compound & case & method & remark & spin-up minus spin-down s-electron count in the atomic PAW sphere [electrons] \\
\hline
a-InGaZnO$_{4}$ obtained at a quenching rate of 3 K ps⁻¹ & H atom (neighbours In at 1.77 Å (which has 3 O), Ga at 1.94 Å (4 O); nearest O at 2.30 and 2.65 Å) at an O vacancy holding one H (charge 0; as H on metal; the missing O was bonded to 3 In; nearest metals In at 2.1 Å, In at 2.1 Å, In at 2.2 Å, Zn at 2.9 Å and Ga at 3.5 Å) & HSE06 on r2SCAN geometries & a learned potential made the glass; it may ionize in a larger cell; this form is never the stable one in HSE06 & 0.026 \\